ordered AlTe0.5Se0.25S0.25 [P3m1] (on the lattice of Ga4Te2SeS) was studied in DFT-LDA, where its CBM effective mass equals 0.39 mₑ.
Within DFT-LDA, Ba2TiSnO6 [P4/mmm] (at 12 GPa) (remark: doubtful) is found to have a CBM effective mass of 0.63 mₑ.
An atomically thin sheet of AgP2BiSe6 (+3% biaxial strain in its plane) was studied in GGA-PBE, where its CBM effective mass equals 0.23 mₑ.
Within GGA-PBE, H2HfMoO6 [R-3] is found to have a CBM effective mass of 0.68 mₑ.
K4ZnAsP [R3m] was studied in GGA-PBEsol, where its CBM effective mass equals 0.25 mₑ.
2H-WSe2 [P63/mmc] (+1.5% biaxial strain in the (0001) plane) was studied in r2SCAN meta-GGA, where its CBM effective mass equals 0.53 mₑ.
ordered Zr0.25Ti0.75O2 [Pmmm] was studied in GGA-PBEsol, where its CBM effective mass equals 0.92 mₑ.
Within optB88-vdW, ordered Sn0.25Ge0.75S [Pm] (remark: doubtful) is found to have a CBM effective mass of 0.28 mₑ.
Pb2ZrSnO6 [Cm] was studied in r2SCAN meta-GGA, where its CBM effective mass equals 0.35 mₑ.
Within PBE+D4, an atomically thin sheet of ordered AlTe0.25Se0.5S0.25 is found to have a CBM effective mass of 0.46 mₑ.
YGaP2 [P3m1] was studied in GGA-PBE, where its CBM effective mass equals 0.10 mₑ.
PbMg5SeTe5 [P3m1] was studied in GGA-PBE, where its CBM effective mass equals 0.82 mₑ.